When K2NiRh3F12 in R-3m is calculated with r2SCAN+U, the electrons per atom (filled shells, K 3p) is 6.0, the band centre from the Fermi level (filled shells, K 3p) is -14.28 eV, the electrons per atom (filled shells, Ni 3d) is 8.1, the band centre from the Fermi level (filled shells, Ni 3d) is -4.35 eV, the electrons per atom (filled shells, Rh 4d) is 7.2 and the band centre from the Fermi level (filled shells, Rh 4d) is -2.94 eV.